Simulation summary

A C atom (in C2H5; bonded to 2 H and C, and to Si of the surface) of reacted AlEt3 (split into C4H10Al (on Ge) and C2H5 (on Si)) on clean Si0.5Ge0.5(100)-p(2×2) with buckled dimers (θ = 0.82 nm⁻²) was studied in r2SCAN on r2SCAN+rVV10 geometries (remark: one random arrangement of the alloy; other products may be lower), where its net Bader charge of the carbon atom in the ground state equals -0.64 e, its atoms-in-molecules (AIM) charge on C with the core vacancy present and its charge counted equals -1.36 e and its Bader electrons gained by the adsorbate upon core-hole creation (overestimates the charge transfer) equals 0.27. Within r2SCAN, polar orthorhombic HfO2 (space group 29) with cation-site Ca at 3.12% and compensating O vacancies on 1.56% of the O sublattice (no applied stress, one SQS realization with cell contents Hf31CaO63) (remark: not checked against measurements) is found to have an a of 5.251 Å, a lattice constant b of 5.034 Å and a lattice constant c of 5.079 Å. Within RPBE//r2SCAN+rVV10, the reaction In* + 3 F* + Hacac(g) → In vacancy + InF2(acac)(g) + HF(g) at a top In atom (originally bonded to 3 O and 3 F) on F-terminated bixbyite In2O3(111) (3.4 F nm⁻²) (A = 1.78 nm² per surface cell) (remark: r2SCAN+rVV10 missed its lab check on which materials etch) is found to have an energy of the overall reaction per atom removed of 3.25 eV. the short-circuited WN(0001)/Pca2_1-HfO2(111)/WN(0001) heterostructure with each electrode terminated by its W plane (single-domain film of 6 cation layers, sharp interfaces, WN (NiAs structure) strained to the film lattice, P relative to cubic fluorite) was studied in r2SCAN+rVV10 (remark: the same calculation in HSE06 missed its lab check; the electrode is strained by up to 5.0%), where its electron barrier Φ_e at the interface with negative bound polarization charge equals 1.62 eV, its electron Schottky barrier height with polarization pointing toward the interface equals 2.34 eV, its Φ_p (P pointing away from the interface) equals 3.32 eV and its p-type Schottky barrier with polarisation pointing towards the interface equals 2.60 eV.